DFT results

## HCl on the (101) surface of α-cristobalite SiO2 carrying 4.9 Si–CH3 groups per nm², intact molecule, surface coverage 0.61 nm^-2
r2SCAN+rVV10 results
distortion energy of the surface on adsorption: 0.03 eV
energy cost of distorting the adsorbate from its free geometry to its adsorbed geometry: 0.01 eV
interaction energy of the strained adsorbate and surface in the distortion/interaction analysis: -0.37 eV
E_c^nl contribution to E_ads: -0.11 eV
change in zero-point vibrational energy on adsorption: 0.05 eV
maximum harmonic frequency of the adsorbate: 2615 cm⁻¹

## Si(100)-(2×1) with one Cl on each dimer atom and adsorbed B2H6, intact molecule, surface coverage 0.85 nm^-2
r2SCAN+rVV10 results
distortion energy of the surface on adsorption: 0.00 eV
energy cost of distorting the adsorbate from its free geometry to its adsorbed geometry: 0.00 eV
interaction energy of the strained adsorbate and surface in the distortion/interaction analysis: -0.19 eV
E_c^nl contribution to E_ads: -0.12 eV

## N2H4 adsorbed on chlorinated rutile TiO2(110), with 2.6 terminal Cl and 2.6 bridging Cl per nm², coverage 0.87 per nm², intact
r2SCAN+rVV10 results
distortion energy of the surface on adsorption: 0.56 eV
energy cost of distorting the adsorbate from its free geometry to its adsorbed geometry: 0.26 eV
interaction energy of the strained adsorbate and surface in the distortion/interaction analysis: -3.09 eV
E_c^nl contribution to E_ads: -0.34 eV
change in zero-point vibrational energy on adsorption: 0.12 eV
maximum harmonic frequency of the adsorbate: 3487 cm⁻¹

## (2,4-dimethylpentadienyl)(ethylcyclopentadienyl)ruthenium adsorbed on hydroxylated monoclinic HfO2(-111), with 2.3 terminal OH and 2.3 bridging OH per nm², coverage 0.76 per nm², intact
r2SCAN+rVV10 results
distortion energy of the surface on adsorption: 0.14 eV
energy cost of distorting the adsorbate from its free geometry to its adsorbed geometry: 0.16 eV
interaction energy of the strained adsorbate and surface in the distortion/interaction analysis: -1.49 eV
E_c^nl contribution to E_ads: -0.77 eV

## Co(acac)2 on α-Al2O3(0001) bearing 15.3 nm⁻² bridging OH, intact molecule, surface coverage 0.73 nm^-2
r2SCAN+rVV10 results
distortion energy of the surface on adsorption: 0.24 eV
energy cost of distorting the adsorbate from its free geometry to its adsorbed geometry: 0.81 eV
interaction energy of the strained adsorbate and surface in the distortion/interaction analysis: -2.85 eV
E_c^nl contribution to E_ads: -0.89 eV

## clean GaAs(110) with adsorbed H2O, intact molecule, surface coverage 0.74 nm^-2
r2SCAN+rVV10 results
distortion energy of the surface on adsorption: 0.14 eV
energy cost of distorting the adsorbate from its free geometry to its adsorbed geometry: 0.01 eV
interaction energy of the strained adsorbate and surface in the distortion/interaction analysis: -1.12 eV
E_c^nl contribution to E_ads: -0.11 eV
change in zero-point vibrational energy on adsorption: 0.09 eV
maximum harmonic frequency of the adsorbate: 3553 cm⁻¹

## H2O2 on mixed F/NH-terminated β-Si3N4(0001), 6.0 F and 6.0 NH per nm², intact molecule, surface coverage 0.67 nm^-2
r2SCAN+rVV10 results
distortion energy of the surface on adsorption: 0.05 eV
energy cost of distorting the adsorbate from its free geometry to its adsorbed geometry: 0.00 eV
interaction energy of the strained adsorbate and surface in the distortion/interaction analysis: -0.64 eV
E_c^nl contribution to E_ads: -0.16 eV
change in zero-point vibrational energy on adsorption: 0.07 eV
maximum harmonic frequency of the adsorbate: 3740 cm⁻¹